[HSE06] m-hafnium dioxide, osmium-for-hafnium substitution, charge -3, spin 1/2, about C1 symmetry, nucleus: O with 1 Os at 2.01 Å and 3 Hf at 2.07 to 2.22 Å, 2.01 Å from the atom with the most spin (remark: this charge is never the stable one): isotropic hyperfine interaction with the oxygen-17 nucleus = 0.32 MHz, electron–nuclear dipolar coupling constant T for ¹⁷O (A∥ = A_iso + 2T) = -7.31 MHz, site spin magnetisation (Voronoi-cell integration) = 0.058 electrons, net p-electron spin within the atom's projector augmented-wave sphere = 0.025 electrons
[r²SCAN] theta-aluminium oxide (#12), aluminum vacancy defect, on Al bonded to 4 O at 1.77 Å on average, magnetization 1 μB per cell at charge -2 and 0 μB per cell at charge -3 (remark: an unsure charge correction; such barriers missed their lab check, and real ones can be far lower): classical electron trapping barrier from configuration-coordinate potential energy curves, defect charge -2 before capture = 1.24 eV, Marcus-theory energy barrier to electron capture, initial charge -2 = 1.76 eV, Marcus hole-capture barrier, q = -3 = 0.04 eV
[r2SCAN+rVV10] antipolar Pbca phase of HfO₂ with Gd substituted on 6.25% of the cation sites and 1.56% of the O sites vacant for charge compensation, epitaxially strained to the (001) plane of the polar phase at +3% biaxial strain, in its own lowest-energy orientation, single Hf₃₀Gd₂O₆₃ SQS (remark: not checked against measurements; 4f levels left out): theoretical E_gap (counting any defect levels) = 4.37 eV
[LAK on r2SCAN geometries] F-43m AlAs host with tellurium incorporated at 3.12% of the arsenic lattice positions (6.8×10²⁰ cm⁻³), periodically repeated neutral dopants, lattice constants fixed at the undoped r2SCAN values, no SOC (remark: the same calculation in HSE06 missed its lab check): Fermi energy E_F above the valence-band maximum (VBM) = 2.453 eV, optical (conductivity) effective mass of electrons = 0.432 m_0, bare plasma energy = 1.48 eV
[HSE06 on r2SCAN geometries] Fd-3m diamond doped to a level of 2.8×10²¹/cm³ by replacing 1.56% of its C with As, periodically repeated neutral dopants, lattice constants fixed at the undoped r2SCAN values, no SOC (remark: not checked against measurements): doping-induced valence band edge shift (aligned at the host cores) = -0.001 eV, unfolded spectral weight of the valence band maximum = 97 %, fraction of the valence band edge state on arsenic = 2.4 %, conduction-band shift ΔE_c relative to the undoped crystal, aligned at the host cores = -0.286 eV, unfolded weight at the conduction band edge E_c = 97 %, As share of the CB edge = 8.5 %
[LAK on r2SCAN geometries] a-In–Ga–Zn–O with cation ratio In:Ga:Zn = 2:3:1, O atom (bonded to 2 Ga and 1 Zn; 3.08 Å from the defect) at interstitial H (charge -1; as H on metal; nearest metals In at 1.7 Å, Zn at 2.7 Å, Zn at 2.9 Å, Ga at 3.3 Å and Ga at 3.8 Å) (remark: such values missed their lab check; a learned potential made the glass; usually not the lowest form at this charge; includes a lasting rearrangement of the glass): oxygen-17 quadrupolar coupling C_Q = 5.00 MHz
[r²SCAN] Al at the coincidence interface of Rh(111) with TiN(001), substituting on the most compressed Rh site, one solute atom per 1.00 nm², matched at 16:11 surface cells, rotated by 4.3°, TiN strained by 2.4% and -0.8% (remark: not checked against measurements; an idealized interface, with no sites tried inside the TiN): E_seg relative to a substitutional site in bulk Rh (negative if bound) = -0.09 eV
[HSE06] vacancy of Pt beside an adatom of H in free-standing monolayer 1T-PtSe2 (remark: depends on the cell's size; the same atoms are lower as another defect; not checked against measurements): E_bind (isolated defects minus complex) for neutral pair from neutral constituents = 1.12 eV